Within DFT-LDA, Ba-doped Sr₃Ti₂O₇ (Ruddlesden-Popper phase, 1 Sr replaced per 2 formula units) (stress-free, space group Cmmm, the ideal Ruddlesden-Popper cell's axes a ≤ b) (remark: the same calculation in PBEsol on the r2SCAN+rVV10 structure missed its lab check) is found to have an aa component of the electronic dielectric tensor of 5.61, an ε^∞_bb of 5.61 and an ε^∞_cc of 5.32. Within DFT (PBEsol), aluminum-doped TiO₂ anatase (2 Al in place of titanium and 1 vacant oxygen site in 24 formula units) (space group P2/m, lowest-energy configuration sampled, fully relaxed at zero pressure, a ≤ b in the parent anatase frame) (remark: the same calculation in PBEsol on the r2SCAN+rVV10 structure missed its lab check) is found to have an aa component of the electronic dielectric tensor of 6.38, an ε^∞_bb of 6.18 and an ε^∞_cc of 5.88. an anatase TiO₂ supercell of 8 formula units with 1 Ti replaced by Ba and 2 H added interstitially (lowest-energy arrangement identified, unstressed, Cm, a ≤ b in the ideal anatase setting) was studied in PBEsol on r²SCAN+rVV10 geometries (remark: this method missed its lab check), where its aa component of the electronic dielectric tensor equals 5.83, its ε^∞_bb equals 5.86 and its ε^∞_cc equals 5.55. Within PBEsol on r²SCAN+rVV10 geometries, CaHfO₃ crystallized in a perovskite lattice (coherently strained (110) film, biaxial ε∥ = 0%, P1̄ symmetry, referred to pseudocubic axes with b ≥ a) (remark: this method missed its lab check) is found to have an aa component of the electronic dielectric tensor of 4.39, an ε^∞_bb of 4.46 and an ε^∞_cc of 4.46. Within DFT (PBEsol), TiO₂ in its rutile form ((111) film, in-plane lattice parameters shifted 50% of the way to those of MoO₂, space group C2/c, axes a ≤ b as in the ideal rutile cell) (remark: the same calculation in PBEsol on the r2SCAN+rVV10 structure missed its lab check) is found to have an aa component of the electronic dielectric tensor of 6.80, an ε^∞_bb of 6.80 and an ε^∞_cc of 8.52. Within DFT (PBEsol), perovskite SrTiO3 ((001) film clamped to the lattice of SrMoO3, space group Ima2, pseudocubic axes a ≤ b) (remark: the same calculation in PBEsol on the r2SCAN+rVV10 structure missed its lab check) is found to have an aa component of the electronic dielectric tensor of 5.78, an ε^∞_bb of 5.78 and an ε^∞_cc of 6.12. rutile TiO2 with 2 Ga for Ti and 1 W for Ti in 8 formula units (lowest arrangement found, stress-free, space group C2, the ideal rutile cell's axes a ≤ b) was studied in PBEsol on r²SCAN+rVV10 geometries (remark: this method missed its lab check), where its aa component of the electronic dielectric tensor equals 6.32, its ε^∞_bb equals 6.32 and its ε^∞_cc equals 7.17. Si-substituted anatase TiO₂ (1 Si on Ti sites per 8 formula units) (P4̄2m phase under +2% (001) epitaxial strain, crystallographic axes of ideal anatase chosen so that a ≤ b) was studied in PBEsol on r²SCAN+rVV10 geometries (remark: this method missed its lab check), where its aa component of the electronic dielectric tensor equals 6.45, its ε^∞_bb equals 6.45 and its ε^∞_cc equals 6.15. perovskite SrTiO3 with 1 In for Ti and 1 F for O in 4 formula units (lowest arrangement found, stress-free, space group P1, pseudocubic axes a ≤ b ≤ c) was studied in r²SCAN+rVV10 (remark: not checked against measurements; from finite fields, so perhaps 2-3% low), where its aa component of the electronic dielectric tensor equals 4.79, its ε^∞_bb equals 4.43 and its ε^∞_cc equals 4.68. perovskite SrTiO₃:Ba (3 Ba_Sr per 4 f.u.) (lowest-energy ordering sampled, stress-free Pm structure, pseudocubic axes labeled so that a ≤ b ≤ c) was studied in PBEsol on r²SCAN+rVV10 geometries (remark: this method missed its lab check; a lower form of the perovskite cell exists), where its aa component of the electronic dielectric tensor equals 6.08, its ε^∞_bb equals 6.00 and its ε^∞_cc equals 6.00. Within DFT-LDA, TiO₂ in its rutile form ((001) film, in-plane lattice parameters shifted 25% of the way to those of RuO₂, space group P42/mnm, axes a ≤ b as in the ideal rutile cell) (remark: the same calculation in PBEsol on the r2SCAN+rVV10 structure missed its lab check) is found to have an aa component of the electronic dielectric tensor of 7.51, an ε^∞_bb of 7.51 and an ε^∞_cc of 8.82. Within PBEsol on r²SCAN+rVV10 geometries, rutile-structured TiO₂ with 2 aluminum substituted for titanium and 1 missing oxygen atom per 8 formula units (lowest-energy arrangement considered, (100) film with in-plane lattice parameters fixed to those of RuO₂, SG P1, axes as in ideal rutile) (remark: this method missed its lab check; functionals give different space groups) is found to have an aa component of the electronic dielectric tensor of 5.68, an ε^∞_bb of 5.70 and an ε^∞_cc of 6.35. perovskite SrHfO3 with 1 Al for Hf and 1 F for O in 8 formula units (lowest arrangement found, stress-free, space group P1, pseudocubic axes a ≤ b ≤ c) was studied in DFT-LDA (remark: the same calculation in PBEsol on the r2SCAN+rVV10 structure missed its lab check), where its aa component of the electronic dielectric tensor equals 4.32, its ε^∞_bb equals 4.33 and its ε^∞_cc equals 4.28. anatase TiO2 with 2 Ga for Ti and 1 O vacancy in 12 formula units (lowest arrangement found, stress-free, space group C2/m, the ideal anatase cell's axes a ≤ b) was studied in DFT-LDA (remark: the same calculation in PBEsol on the r2SCAN+rVV10 structure missed its lab check), where its aa component of the electronic dielectric tensor equals 6.10, its ε^∞_bb equals 5.68 and its ε^∞_cc equals 5.73. perovskite SrTiO3 ((111) film clamped to the lattice of SrNbO3, space group Cc, pseudocubic axes a ≤ b ≤ c) was studied in DFT (PBEsol) (remark: the same calculation in PBEsol on the r2SCAN+rVV10 structure missed its lab check), where its aa component of the electronic dielectric tensor equals 5.63, its ε^∞_bb equals 5.77 and its ε^∞_cc equals 5.78. rocksalt MgO with 1 Mg replaced by Be in a supercell of 16 formula units (Cm phase, (001) film biaxially strained by +2%, pseudocubic setting with a ≤ b) was studied in PBEsol on r²SCAN+rVV10 geometries (remark: this method missed its lab check), where its aa component of the electronic dielectric tensor equals 3.23, its ε^∞_bb equals 3.23 and its ε^∞_cc equals 3.16. Within PBEsol on r²SCAN+rVV10 geometries, perovskite SrTiO3 with 1 La for Sr and 1 Na for Sr in 4 formula units (lowest arrangement found, stress-free, space group P1, pseudocubic axes a ≤ b ≤ c) (remark: this method missed its lab check; its symmetry isn't settled) is found to have an aa component of the electronic dielectric tensor of 6.36, an ε^∞_bb of 6.33 and an ε^∞_cc of 6.29. Within PBEsol on r²SCAN+rVV10 geometries, perovskite SrTiO3 with 1 La for Sr and 1 Al for Ti in 8 formula units (one quasi-random cell, stress-free, space group P1, pseudocubic axes a ≤ b ≤ c) (remark: this method missed its lab check) is found to have an aa component of the electronic dielectric tensor of 5.95, an ε^∞_bb of 6.00 and an ε^∞_cc of 6.01. perovskite CaTiO₃:Sn (5 Sn_Ti per 8 f.u.) (single stress-free SQS cell, P1, axes apc ≤ bpc ≤ cpc) was studied in DFT-LDA (remark: the same calculation in PBEsol on the r2SCAN+rVV10 structure missed its lab check), where its aa component of the electronic dielectric tensor equals 4.80, its ε^∞_bb equals 4.82 and its ε^∞_cc equals 4.81. a rutile TiO₂/SiO₂ (001) superlattice (3/3 cation-layer stacking, stress-free Amm2 structure, axes of the ideal rutile cell, a ≤ b) was studied in PBEsol on r²SCAN+rVV10 geometries (remark: this method missed its lab check), where its aa component of the electronic dielectric tensor equals 5.41, its ε^∞_bb equals 5.41 and its ε^∞_cc equals 5.90. Within PBEsol on r²SCAN+rVV10 geometries, rutile TiO2 with 2 Lu for Ti and 1 O vacancy in 8 formula units (lowest arrangement found, stress-free, space group Imm2, the ideal rutile cell's axes a ≤ b) (remark: this method missed its lab check) is found to have an aa component of the electronic dielectric tensor of 5.45, an ε^∞_bb of 5.45 and an ε^∞_cc of 6.00. Within PBEsol on r²SCAN+rVV10 geometries, a SrTiO₃/CaZrO₃ superlattice (perovskite structure, (111) orientation) (2 and 2 cation planes in turn, stress-free, space group R3, pseudocubic axes a ≤ b ≤ c) (remark: this method missed its lab check) is found to have an aa component of the electronic dielectric tensor of 5.15, an ε^∞_bb of 5.15 and an ε^∞_cc of 5.16. SrHfO₃ perovskite with 2 N on O sites and 1 oxygen vacancy per 8 f.u. (zero-stress geometry in P1, lowest-energy atomic arrangement found, axes chosen so that apc ≤ bpc ≤ cpc) was studied in DFT (PBEsol) (remark: the same calculation in PBEsol on the r2SCAN+rVV10 structure missed its lab check), where its aa component of the electronic dielectric tensor equals 4.53, its ε^∞_bb equals 4.71 and its ε^∞_cc equals 4.77. Within DFT-LDA, Al/P co-substituted rutile TiO₂ (1 Al and 1 P per 8 f.u., each replacing one Ti) (lowest-energy configuration in the search, zero-stress geometry, symmetry P1, a ≤ b along the parent rutile axes) (remark: the same calculation in PBEsol on the r2SCAN+rVV10 structure missed its lab check) is found to have an aa component of the electronic dielectric tensor of 5.56, an ε^∞_bb of 5.79 and an ε^∞_cc of 6.82.